Calculated properties

DFT (r2SCAN) run on RhCo (I41/amd), (110) surface, 7.7 Å film finished: mean distance to the nearest neighbour = 2.486 Å, distance between the film's outermost nuclei = 6.208 Å, shortest distance between two atoms = 2.438 Å
MS1 run on GaAl2PSb2 (100) surface (Imm2), 4.2 Å film finished: ionization energy = 5.50 eV
DFT (r2SCAN) run on VMnGa (I4mm), neutral vacancy on the vanadium sublattice, 27-atom cell finished: density of states within about 0.4 eV of the Fermi level = 0.687 states/eV per atom
DFT (r2SCAN) run on UNCl (P4/nmm) finished: largest spin moment on one atom = 1.978 μB
SevenNet-0 (machine-learned potential) run on La2Zr2O7 pyrochlore, P on the O site (next to 4 La), 1 in 28 finished: substitution energy = 7.86 eV
hybrid DFT (HSE06) run on ordered CdS0.4Se0.4Te0.2 (010) surface (Cm), 6.4 Å film finished: electron affinity = 3.74 eV
DFT-PBEsol run on Fe5Co6Al (001) surface (Immm), 6.0 Å film finished: surface energy = 2.82 J/m2
HSEsol run on CuGaSi2O6 (R3), neutral O vacancy (next to 1 Ga and 2 Si), 40-atom cell finished: calculated widest gap near the Fermi level = 2.844 eV, calculated gap between filled and empty levels = 2.844 eV
DFT (r2SCAN) run on antifluorite K2Po, neutral vacancy on the K sublattice, 24-atom cell finished: net spin moment of the cell = 1 μB, largest spin moment on one atom = 0.103 μB
DFT-PBEsol run on Sr2Ag2ZrS5 (010) surface (C2/m), 3.9 Å film finished: electron affinity = 3.14 eV
DFT (r2SCAN) run on Zn3Ga2Si3N8 (Cmm2), neutral vacancy on the N sublattice (next to 1 Ga, 1 Si and 2 Zn), 32-atom cell finished: calculated gap between filled and empty levels = 0.000 eV
DFT (r2SCAN) run on MoSi2-type Ti2Pd (I4/mmm), As substituting for Pd, 1 in 9 finished: substitution energy = -0.38 eV
DFT (r2SCAN) run on CdI3 (C2), Br on the I site (site 2 of 4), 1 in 36 finished: substitution energy = 0.08 eV
DFT-PBEsol run on YCo3 (C2/m), neutral N in an interstitial position, 36-atom cell finished: density of states within about 0.4 eV of the Fermi level = 1.291 states/eV per atom, spin polarisation near the Fermi level = -49.72 %, net spin moment of the cell = 27.41 μB, largest spin moment on one atom = 1.460 μB
HISS run on Ti6RuCu5 (Cmm2) finished: calculated band gap = 0.00 eV
CHGNet 0.3.0 (machine-learned potential) run on CaV2O5 (Cmcm) finished: volume = 15.1 Å³/atom
r2SCAN+rVV10 run on Ni5Si (001) surface (Pmmn), 9.8 Å film finished: work function = 4.56 eV
DFT (r2SCAN) run on Ga4NPAs2 (I-42m) finished: formation energy = -0.38 eV/atom
DFT-PBEsol run on Cu2SnBr6, neutral Cu-on-Sn antisite in a sheet, 36-atom cell, from the pure elements finished: formation energy = 2.51 eV
DFT (LDA) run on MgLaCuGa (F-43m), Cd on the Mg site, 1 in 8 (remark: doubtful: it includes the strain energy of another functional's geometry) finished: substitution energy = 0.07 eV
BEEF-vdW run on Mg4Hf2Zr2Cu3AgIn4 (Cmm2) (remark: doubtful: it includes the strain energy of another functional's geometry) finished: energy of mixing from Mg4Hf4Cu3AgIn4 and Mg4Zr4Cu3AgIn4 in the P-43m structure = -1.54 meV/atom
MACE-MPA-0 (machine-learned potential) run on B3InSb3As (Pmm2) (remark: doubtful: it relaxed to a cell whose proportions differ from the given one's by over 8%) finished: volume = 20.7 Å³/atom
hybrid DFT (HSE06) run on Y7TaIr6Au2 (Imm2), far pair (remark: doubtful: it includes the strain energy of another functional's geometry) finished: interaction energy of the pair (negative for attraction) = -0.420 eV
MEAM (force field) run on Co (Fm-3m), (111) surface, 8.0 Å film finished: surface energy = 1.92 J/m2; vs experimental value: Co (Fm-3m): mean surface energy = 1.95 J/m² (solid-vapour, near melting point)
DFT (LDA) run on BaMgGe (P213), (110) surface, 15.3 Å film (remark: doubtful: it includes the strain energy of another functional's geometry) finished: surface energy = 0.65 J/m2
DFT-PBEsol run on Sc3PdAl3Si2 (P-62m) finished: lowest optical phonon at the zone centre (negative if imaginary) = 142.0 cm⁻¹
DFT (r2SCAN) run on Ba3Pt7Ga2 (C2/m), Al on the Pt site (6-fold site), 1 in 21 (remark: doubtful) finished: substitution energy = 0.10 eV
r2SCAN+SOC run on L10 AuCu (101) surface, 19.9 Å film (remark: doubtful: it includes the strain energy of another functional's geometry) finished: surface energy = 1.12 J/m2
DFT (r2SCAN) run on Ta8Sn (110) surface (I4/mmm), 6.9 Å film finished: density of states within about 0.2 eV of the Fermi level = 1.323 states/eV per atom
DFT-PBEsol run on Ta3Pd2 (I4/mmm), Au on the Pd site, 5.56% Au finished: density of states within about 0.4 eV of the Fermi level = 0.717 states/eV per atom
DFT-PBEsol run on Ti3Co2Pd2As4 (Pm), neutral vacancy on the As sublattice (next to 3 Co, 1 Pd and 4 Ti), 33-atom cell finished: density of states within about 0.4 eV of the Fermi level = 0.721 states/eV per atom, spin polarisation near the Fermi level = -6.41 %, net spin moment of the cell = 2.155 μB, largest spin moment on one atom = 0.611 μB
DFT (r2SCAN) run on Ga4Al3P7 (I-4m2), O on the P site (site 3 of 4), 7.14% O finished: lattice constant a = 3.837 Å, lattice constant c = 37.85 Å